Computed values

Crystal; Case; Functional; Remark; Mean static electronic polarizability [Å³]
gaseous Al(SH)2; name: bis(sulfanyl)aluminium; ωB97M-V without VV10//ωB97X-D3(BJ); not checked against measurements; 12.0
gaseous PtI3; name: platinum triiodide; ωB97M-V without VV10//ωB97X-D3(BJ); not checked against measurements; 25.2
gaseous NiCl2(thf); name: dichloro(tetrahydrofuran)nickel; ωB97M-V without VV10//ωB97X-D3(BJ); not checked against measurements; 15.7
gaseous CaF; name: calcium monofluoride; ωB97M-V without VV10//ωB97X-D3(BJ); not checked against measurements; 17.5